First-principles data

Q: What does r²SCAN give for Al2Fe3Si3 [P-1] (temperature: 300, doping: 20)?
A: The p-type Fermi surface complexity factor N_v*K* at 10²⁰ cm⁻³ and 300 K is 2.6, the (S²σ)_max for hole doping (CRTA, τ = 10 fs, T = 300 K) is 9.6 μW/(cm K²), the p-type PF_max (best axis, 300 K, τ = 10 fs) is 12.2 μW/(cm K²) and the p-type power factor anisotropy at room temperature (best-axis peak over worst-axis value at the same doping) is 2.4.